Relaxed structures from a DFT study of interstitial Na at the Cd core of the 30° Shockley partial in CdTe (F-43m)

They can include metastable forms and reference structures, such as a clean host or a free molecule. Learned potentials proposed many of the starting structures, and made any amorphous part.

The defect in the dipole's cell (Cd288NaTe288, charge +1), relaxed in r2SCAN:
577
Lattice="24.8616 -22.7179 1.0841 23.4425 22.7179 -1.3517 0 0 18.5481" pbc="T T T"
Cd 33.175 11.878 -0.668
Te 30.518 10.888 -0.551
Cd 17.083 11.756 -0.552
Te 19.81 7.06 -0.491
Te 27.884 7.089 -0.457
Cd 30.535 8.066 -0.532
Te 22.476 10.849 -0.487
Cd 25.154 11.796 -0.488
Te 17.121 14.627 -0.549
Te 25.176 14.636 -0.461
Cd 19.813 15.555 -0.471
Cd 27.855 15.609 -0.504
Cd 27.947 4.259 -0.362
Cd 22.483 8.002 -0.45
Te 19.878 18.422 -0.387
Te 27.902 18.443 -0.417
Cd 22.602 19.292 -0.37
Te 22.888 22.147 -0.217
Te 30.871 -0.509 -0.129
Cd 17.447 0.378 -0.057
Cd 25.511 0.472 -0.139
Cd 33.475 0.519 -0.125
Te 20.355 -4.247 0.126
Cd 23.012 -3.307 0.059
Cd 31.094 -3.35 0.109
Te 36.627 -4.196 0.206
Te 17.766 -8.032 0.344
Cd 36.6 -7.092 0.326
Cd 15.045 -3.243 0.344
Cd 12.417 -7.07 0.614
Cd 39.329 -3.365 0.612
Te 9.739 -8.03 0.732
Te 12.401 -4.277 0.69
Cd 7.143 -3.28 0.85
Cd 45.181 0.367 0.926
Te 39.649 -0.462 0.951
Te 7.241 -0.448 0.965
Cd 4.612 0.505 1.091
Na 42.421 1.742 1.128
Te 4.87 3.337 1.327
Cd 7.6 4.257 1.337
Cd 39.888 4.407 1.317
Te 7.653 7.11 1.44
Te 39.927 7.191 1.408
Cd 37.241 0.753 1.572
Te 13.117 3.179 1.616
Te 37.221 3.509 1.626
Cd 10.373 7.978 1.553
Cd 34.523 8.145 1.625
Te 34.53 10.948 1.642
Cd 13.067 11.781 1.641
Te 15.759 7.037 1.733
Cd 15.775 4.168 1.782
Te 31.894 7.119 1.784
Cd 18.437 7.974 1.819
Te 18.44 10.836 1.772
Te 26.504 10.864 1.83
Cd 21.121 11.775 1.828
Cd 29.171 11.834 1.773
Te 21.152 14.63 1.848
Te 29.183 14.662 1.808
Te 21.262 3.304 1.933
Cd 31.921 4.301 1.863
Te 23.855 7.082 1.875
Cd 26.522 8.029 1.86
Cd 23.846 15.558 1.868
Cd 26.596 19.392 1.913
Cd 13.599 0.308 1.988
Te 29.303 3.294 1.963
Cd 23.924 4.243 1.967
Te 23.909 18.403 1.96
Te 26.867 -0.489 2.189
Te 34.878 -0.502 2.199
Cd 21.505 0.477 2.172
Cd 29.509 0.47 2.171
Te 18.871 -0.483 2.257
Cd 24.461 -18.421 2.436
Te 24.379 -4.254 2.382
Te 32.49 -4.268 2.442
Cd 27.045 -3.323 2.373
Te 21.726 -19.45 2.501
Te 24.466 -15.599 2.526
Cd 27.166 -14.651 2.5
Te 27.173 -11.812 2.522
Cd 29.864 -10.885 2.539
Te 21.781 -8.024 2.541
Te 29.847 -8.035 2.494
Cd 24.453 -7.085 2.483
Cd 32.535 -7.133 2.55
Cd 35.174 -3.377 2.483
Cd 19.007 -3.305 2.451
Cd 19.174 -14.601 2.62
Te 35.243 -11.867 2.621
Cd 21.824 -10.847 2.567
Te 16.371 -4.283 2.628
Te 19.145 -11.794 2.665
Te 37.943 -8.054 2.657
Cd 16.421 -7.09 2.671
Cd 13.768 -10.841 2.846
Te 13.754 -8.036 2.914
Cd 40.639 -7.164 2.85
Te 40.697 -4.281 2.925
Cd 43.412 -3.371 3.02
Cd 11.126 -3.276 3.035
Cd 8.413 -7.074 3.059
Te 8.442 -4.257 3.15
Te 43.582 -0.488 3.218
Te 11.191 -0.473 3.33
Cd 8.585 0.537 3.265
Te 3.301 -0.482 3.413
Cd 40.877 0.412 3.489
Cd 0.674 0.486 3.509
Te 41.163 3.289 3.618
Te 8.948 3.347 3.663
Cd 38.574 8.134 3.739
Cd 11.721 4.177 3.864
Te 11.699 7.046 3.895
Te 35.895 7.222 3.932
Cd 35.827 4.434 3.961
Cd 14.396 7.95 4.048
Te 14.404 10.829 3.974
Cd 33.175 11.88 3.971
Te 17.209 3.283 4.144
Cd 30.535 8.066 4.106
Te 22.475 10.854 4.15
Te 30.519 10.889 4.086
Cd 17.087 11.758 4.087
Te 17.121 14.626 4.087
Cd 27.856 15.609 4.135
Te 33.273 3.319 4.189
Cd 19.875 4.224 4.241
Te 19.813 7.072 4.151
Te 27.883 7.089 4.18
Cd 22.487 8.008 4.19
Cd 25.155 11.795 4.152
Te 25.178 14.635 4.183
Cd 19.812 15.556 4.167
Te 27.903 18.442 4.222
Te 25.298 3.301 4.297
Cd 27.947 4.259 4.274
Te 19.876 18.418 4.25
Cd 22.582 19.36 4.274
Te 14.905 -0.502 4.498
Te 22.869 -0.478 4.5
Te 30.867 -0.51 4.502
Cd 25.515 0.474 4.496
Cd 33.471 0.516 4.499
Cd 17.524 0.474 4.579
Cd 28.42 -18.438 4.737
Te 28.417 -4.263 4.702
Cd 23.021 -3.306 4.696
Cd 31.092 -3.35 4.745
Te 25.708 -19.399 4.763
Te 28.487 -15.597 4.817
Cd 31.193 -14.674 4.848
Cd 25.833 -10.869 4.841
Te 25.803 -8.032 4.805
Cd 28.481 -7.106 4.806
Te 20.368 -4.257 4.768
Te 36.595 -4.233 4.844
Cd 20.446 -18.424 4.865
Te 20.467 -15.611 4.926
Cd 23.155 -14.642 4.857
Te 23.15 -11.814 4.882
Te 31.207 -11.821 4.861
Cd 33.91 -10.93 4.941
Te 33.903 -8.058 4.878
Cd 20.433 -7.078 4.864
Cd 15.028 -3.279 4.945
Cd 17.802 -10.85 4.994
Te 17.771 -8.039 4.984
Cd 36.584 -7.124 4.962
Te 15.121 -11.781 5.152
Cd 12.419 -7.08 5.251
Te 12.396 -4.278 5.349
Cd 39.307 -3.488 5.262
Te 9.738 -8.027 5.371
Cd 7.146 -3.287 5.481
Te 47.581 -0.507 5.505
Te 7.263 -0.454 5.594
Cd 44.947 0.472 5.575
Te 39.527 -0.591 5.705
Cd 4.634 0.502 5.742
Cd 12.496 0.303 5.83
Te 4.882 3.336 5.966
Cd 7.615 4.25 5.996
Cd 39.93 4.401 5.988
Te 39.931 7.189 6.036
Te 7.657 7.104 6.086
Cd 37.181 0.777 6.234
Te 13.033 3.169 6.183
Cd 10.381 7.955 6.236
Te 37.24 3.523 6.259
Cd 34.526 8.141 6.263
Te 34.532 10.946 6.278
Cd 13.06 11.779 6.281
Cd 15.743 4.073 6.44
Te 15.736 6.972 6.374
Te 31.896 7.117 6.421
Te 18.431 10.815 6.41
Cd 29.171 11.831 6.41
Te 29.18 14.658 6.447
Cd 31.922 4.299 6.503
Te 23.858 7.084 6.513
Cd 18.405 7.947 6.459
Cd 26.525 8.029 6.498
Te 26.504 10.863 6.469
Cd 21.111 11.765 6.466
Te 21.148 14.622 6.484
Cd 23.835 15.572 6.5
Cd 26.589 19.396 6.548
Te 21.269 3.303 6.575
Te 29.303 3.293 6.6
Cd 23.929 4.245 6.606
Te 23.898 18.418 6.585
Te 26.868 -0.489 6.826
Te 34.837 -0.513 6.838
Cd 21.516 0.474 6.805
Cd 29.512 0.468 6.808
Te 18.882 -0.476 6.888
Te 24.38 -4.253 7.022
Cd 27.046 -3.322 7.011
Cd 24.407 -18.429 7.091
Cd 27.164 -14.649 7.137
Te 29.845 -8.035 7.13
Cd 24.453 -7.085 7.121
Te 32.485 -4.269 7.079
Cd 35.172 -3.384 7.131
Cd 18.992 -3.302 7.071
Te 21.716 -19.421 7.161
Te 24.47 -15.601 7.167
Te 27.173 -11.81 7.159
Cd 29.862 -10.884 7.174
Cd 21.825 -10.847 7.206
Te 21.782 -8.024 7.183
Cd 32.531 -7.132 7.184
Cd 19.182 -14.609 7.263
Te 35.242 -11.885 7.271
Te 19.148 -11.799 7.303
Te 37.938 -8.061 7.297
Cd 16.421 -7.075 7.3
Te 16.358 -4.273 7.258
Cd 13.769 -10.839 7.484
Cd 40.64 -7.19 7.498
Te 13.758 -8.035 7.552
Te 40.701 -4.316 7.58
Cd 8.409 -7.076 7.701
Cd 43.411 -3.38 7.663
Cd 11.088 -3.216 7.667
Te 8.428 -4.262 7.791
Te 43.595 -0.524 7.875
Cd 8.652 0.429 7.911
Te 3.269 -0.478 8.034
Cd 40.996 0.516 7.953
Cd 0.626 0.479 8.098
Te 11.239 -0.486 8.162
Te 8.93 3.283 8.313
Te 41.189 3.322 8.257
Cd 38.585 8.13 8.374
Cd 11.705 4.032 8.524
Te 11.707 6.949 8.549
Cd 35.841 4.429 8.603
Te 35.902 7.219 8.567
Te 14.398 10.813 8.608
Cd 33.176 11.876 8.607
Cd 14.377 7.935 8.672
Cd 30.536 8.064 8.743
Te 30.519 10.887 8.722
Cd 17.083 11.741 8.725
Te 17.124 14.608 8.732
Te 17.198 3.232 8.789
Te 33.281 3.32 8.826
Te 19.809 7.061 8.783
Te 27.885 7.087 8.817
Cd 22.482 8.004 8.824
Te 22.473 10.852 8.787
Cd 25.151 11.8 8.786
Te 25.172 14.64 8.814
Cd 19.813 15.547 8.807
Cd 27.852 15.611 8.771
Te 25.299 3.3 8.935
Cd 19.848 4.209 8.87
Cd 27.947 4.257 8.911
Te 19.878 18.404 8.893
Te 27.898 18.444 8.857
Cd 22.578 19.366 8.908
Te 14.867 -0.554 8.961
Te 22.865 -0.477 9.141
Te 30.863 -0.511 9.144
Cd 25.512 0.472 9.133
Cd 33.465 0.517 9.149
Cd 17.45 0.378 9.217
Te 28.417 -4.263 9.34
Cd 23.012 -3.307 9.333
Te 25.712 -19.405 9.393
Cd 28.416 -18.44 9.369
Te 25.805 -8.03 9.442
Cd 28.483 -7.106 9.444
Te 20.355 -4.247 9.4
Cd 31.092 -3.351 9.384
Cd 20.435 -18.419 9.489
Te 28.485 -15.598 9.452
Cd 31.185 -14.666 9.481
Cd 23.159 -14.637 9.494
Te 23.155 -11.809 9.52
Te 31.207 -11.814 9.496
Cd 25.836 -10.866 9.48
Te 33.907 -8.041 9.513
Cd 20.428 -7.068 9.501
Te 36.612 -4.217 9.481
Te 20.474 -15.6 9.571
Cd 33.906 -10.909 9.572
Cd 17.802 -10.845 9.627
Te 17.767 -8.033 9.616
Cd 36.592 -7.109 9.6
Cd 15.047 -3.243 9.618
Te 15.124 -11.783 9.787
Cd 12.419 -7.071 9.887
Cd 39.318 -3.409 9.888
Te 9.741 -8.031 10.006
Te 12.403 -4.278 9.963
Cd 7.14 -3.28 10.124
Te 47.587 -0.505 10.14
Te 39.572 -0.521 10.216
Te 7.231 -0.448 10.24
Cd 44.949 0.464 10.208
Cd 4.598 0.501 10.367
Te 4.871 3.334 10.602
Cd 7.598 4.256 10.612
Cd 39.942 4.391 10.583
Te 7.653 7.109 10.715
Te 39.928 7.186 10.678
Cd 10.373 7.977 10.827
Cd 37.215 0.765 10.854
Te 13.118 3.179 10.89
Te 37.248 3.518 10.903
Cd 34.53 8.141 10.896
Te 34.532 10.945 10.915
Cd 13.066 11.778 10.916
Te 15.76 7.037 11.009
Cd 29.172 11.833 11.045
Cd 15.776 4.168 11.056
Cd 31.922 4.301 11.133
Te 23.855 7.083 11.149
Te 31.899 7.119 11.057
Cd 18.438 7.973 11.096
Cd 26.522 8.029 11.133
Te 18.441 10.834 11.052
Te 26.504 10.864 11.101
Cd 21.121 11.777 11.105
Te 21.151 14.631 11.129
Te 29.184 14.661 11.08
Cd 23.839 15.577 11.136
Te 21.262 3.304 11.207
Te 29.303 3.294 11.237
Cd 23.924 4.243 11.241
Te 23.897 18.421 11.219
Cd 26.587 19.4 11.183
Cd 13.6 0.307 11.261
Cd 21.507 0.477 11.446
Cd 29.507 0.47 11.446
Te 18.872 -0.482 11.531
Te 26.865 -0.489 11.463
Te 34.858 -0.504 11.476
Cd 27.045 -3.322 11.648
Cd 24.408 -18.439 11.717
Te 24.378 -4.252 11.656
Te 32.488 -4.268 11.717
Cd 19.008 -3.304 11.725
Te 21.718 -19.424 11.789
Te 24.474 -15.606 11.801
Cd 27.165 -14.651 11.774
Te 27.175 -11.811 11.797
Cd 29.864 -10.884 11.814
Cd 21.824 -10.844 11.841
Te 21.782 -8.021 11.815
Te 29.847 -8.034 11.769
Cd 24.453 -7.084 11.758
Cd 32.534 -7.133 11.825
Cd 35.173 -3.375 11.76
Cd 19.172 -14.602 11.893
Te 35.242 -11.87 11.896
Te 19.147 -11.792 11.938
Te 37.941 -8.059 11.932
Cd 16.422 -7.09 11.944
Te 16.372 -4.283 11.902
Cd 13.769 -10.841 12.116
Cd 40.639 -7.173 12.127
Te 13.756 -8.036 12.187
Te 40.7 -4.299 12.201
Cd 8.414 -7.074 12.332
Cd 43.413 -3.375 12.295
Cd 11.128 -3.276 12.308
Te 8.444 -4.258 12.421
Te 43.59 -0.519 12.52
Cd 8.586 0.538 12.533
Cd 40.985 0.511 12.504
Te 11.192 -0.473 12.601
Te 3.263 -0.475 12.678
Cd 0.62 0.48 12.733
Te 8.95 3.347 12.937
Te 41.194 3.315 12.874
Cd 38.58 8.142 13.003
Cd 11.722 4.179 13.138
Cd 35.829 4.432 13.222
Te 11.7 7.048 13.17
Te 35.901 7.222 13.205
Cd 33.178 11.88 13.243
Cd 14.397 7.952 13.323
Te 14.405 10.832 13.25
Te 17.209 3.284 13.418
Te 19.814 7.072 13.427
Cd 30.537 8.066 13.377
Te 22.477 10.854 13.426
Te 30.52 10.889 13.358
Cd 17.088 11.762 13.365
Cd 25.156 11.796 13.422
Te 17.122 14.631 13.369
Te 25.18 14.636 13.444
Cd 19.813 15.561 13.449
Cd 27.857 15.611 13.405
Te 33.272 3.321 13.461
Cd 19.876 4.223 13.516
Cd 27.947 4.26 13.547
Te 27.885 7.089 13.452
Cd 22.488 8.008 13.464
Te 19.875 18.423 13.538
Te 27.904 18.444 13.486
Cd 22.58 19.364 13.543
Te 25.299 3.302 13.57
Te 14.905 -0.503 13.771
Te 22.869 -0.477 13.774
Te 30.862 -0.51 13.779
Cd 25.515 0.474 13.771
Cd 33.463 0.518 13.776
Cd 17.525 0.474 13.853
Te 25.711 -19.404 14.03
Cd 28.415 -18.438 14.008
Te 20.368 -4.255 14.043
Te 28.417 -4.261 13.977
Cd 23.021 -3.305 13.971
Cd 31.093 -3.349 14.02
Cd 20.439 -18.416 14.105
Te 28.49 -15.596 14.09
Cd 31.194 -14.671 14.122
Cd 23.159 -14.634 14.119
Te 31.211 -11.818 14.135
Cd 25.836 -10.865 14.114
Te 25.805 -8.028 14.079
Cd 20.433 -7.076 14.138
Cd 28.483 -7.104 14.08
Te 36.607 -4.219 14.116
Te 20.474 -15.597 14.201
Te 23.154 -11.807 14.156
Cd 33.913 -10.924 14.215
Te 33.909 -8.052 14.152
Cd 36.59 -7.11 14.233
Cd 15.029 -3.279 14.219
Cd 17.804 -10.849 14.267
Te 17.772 -8.038 14.259
Te 15.122 -11.774 14.425
Cd 12.421 -7.081 14.524
Cd 39.317 -3.433 14.517
Te 9.739 -8.027 14.644
Te 12.397 -4.278 14.622
Cd 7.147 -3.286 14.75
Te 39.532 -0.52 14.779
Te 47.573 -0.503 14.777
Cd 44.936 0.474 14.847
Te 7.261 -0.453 14.859
Cd 4.632 0.505 14.987
Cd 12.497 0.303 15.101
Cd 39.879 4.429 15.11
Te 4.885 3.337 15.235
Cd 7.618 4.253 15.269
Te 39.927 7.206 15.314
Te 7.66 7.107 15.36
Cd 37.184 0.772 15.464
Te 13.033 3.17 15.457
Te 37.226 3.522 15.535
Cd 10.384 7.961 15.51
Cd 34.526 8.143 15.529
Te 15.737 6.974 15.649
Te 34.532 10.948 15.552
Cd 13.064 11.792 15.555
Cd 15.743 4.074 15.714
Te 31.896 7.12 15.694
Cd 18.405 7.949 15.735
Te 18.432 10.817 15.686
Te 26.505 10.864 15.74
Cd 21.112 11.764 15.742
Cd 29.172 11.832 15.682
Te 29.18 14.659 15.718
Cd 31.919 4.302 15.771
Te 23.859 7.083 15.786
Cd 26.526 8.03 15.771
Te 21.152 14.621 15.762
Cd 23.844 15.558 15.767
Te 23.913 18.404 15.84
Cd 26.601 19.393 15.817
Te 21.27 3.303 15.85
Te 29.301 3.294 15.874
Cd 23.93 4.244 15.88
Te 26.868 -0.488 16.102
Te 34.846 -0.507 16.109
Cd 21.516 0.474 16.08
Cd 29.512 0.47 16.086
Te 18.882 -0.476 16.163
Cd 24.406 -18.428 16.343
Te 24.38 -4.252 16.297
Cd 18.991 -3.302 16.345
Cd 27.046 -3.321 16.286
Te 21.714 -19.416 16.417
Te 24.473 -15.599 16.433
Cd 27.166 -14.647 16.407
Te 27.175 -11.808 16.432
Cd 29.864 -10.881 16.448
Te 29.849 -8.032 16.404
Cd 24.453 -7.084 16.396
Te 32.491 -4.266 16.352
Cd 35.177 -3.378 16.4
Cd 19.183 -14.606 16.526
Te 35.247 -11.877 16.545
Cd 21.825 -10.845 16.478
Te 21.782 -8.022 16.457
Cd 32.535 -7.129 16.457
Te 16.358 -4.272 16.533
Te 19.148 -11.796 16.579
Te 37.944 -8.045 16.57
Cd 16.421 -7.074 16.574
Cd 13.769 -10.838 16.757
Te 13.758 -8.033 16.827
Cd 40.64 -7.154 16.766
Te 40.699 -4.271 16.845
Cd 43.409 -3.347 16.935
Cd 11.087 -3.216 16.939
Cd 8.409 -7.075 16.973
Cd 40.901 0.512 17.026
Te 8.427 -4.261 17.062
Te 43.57 -0.466 17.192
Cd 8.651 0.431 17.177
Te 3.301 -0.481 17.298
Cd 0.668 0.485 17.32
Te 11.237 -0.485 17.431
Te 41.124 3.365 17.466
Te 8.931 3.284 17.586
Cd 38.574 8.133 17.651
Cd 11.706 4.034 17.798
Te 11.708 6.952 17.822
Te 35.894 7.226 17.843
Cd 35.825 4.439 17.87
Cd 14.378 7.94 17.945
Te 14.4 10.821 17.88
Te 17.198 3.232 18.063
Te 33.272 3.32 18.098
Cd 19.848 4.208 18.144
Te 14.864 -0.553 18.236
Te 25.299 3.3 18.21
Te 22.864 -0.477 18.416
Cd 28.423 -18.438 18.637
Te 28.419 -4.262 18.614
Te 25.713 -19.404 18.653
Cd 20.43 -18.41 18.719
Te 28.486 -15.596 18.725
Te 25.806 -8.031 18.716
Cd 28.484 -7.106 18.717
Te 20.472 -15.601 18.845
Cd 31.187 -14.663 18.755
Cd 23.161 -14.637 18.753
Te 23.153 -11.811 18.793
Te 31.211 -11.81 18.771
Cd 25.836 -10.867 18.751
Cd 33.91 -10.901 18.846
Te 33.916 -8.031 18.787
Cd 20.427 -7.069 18.776
Cd 17.801 -10.843 18.902
Te 15.122 -11.781 19.064
